First-principles data

compound  symmetry  method  remark  result
monoclinic magnesium cadmium zinc selenide Mg2CdZnSe4  Cm  r2SCAN+D3(BJ)-ATM  -  mean high-frequency relative permittivity 5.188; long-wavelength index of refraction (isotropic average) 2.278
tetragonal calcium copper nitride Ca2CuN2  I4/mmm  PET-MAD-S 1.6 (machine-learned potential)  without LO-TO splitting  highest-frequency Γ mode without LO–TO splitting 679 1/cm
orthorhombic As2In5P3  Imm2  GFN1-xTB (tight binding)  -  average volume per atom 27.1 Å3/atom
orthorhombic Ag-Al compound Ag3Al5  Pmm2  LDA  -  average DOS within approximately ±0.2 eV of the Fermi level 0.291 states/eV per atom